Q: What does a mean-field microkinetic model on optB88-vdW//rev-vdW-DF2 (worse than guessing on published processes) give for two-step thermal ALD of rhodium on Rh(111) (Rh(EtCp)(1,5-COD) dose, then N<sub>2</sub>H<sub>4</sub> dose) (doses: 10 Pa for 2 s then 100 Pa for 10 s, with 5 s purges, cod: 1,5-cyclooctadiene) (remark: this model missed its lab check; the model has no sink for the precursor's carbon, so any that stays limits growth; no growth of Rh, with solid C favoured; that may be false, as this functional puts deposition too far uphill; the cycles swing, perhaps falsely, and their mean is taken)?
A: The net per-cycle Rh growth at 300 °C is 0.036 atoms/nm².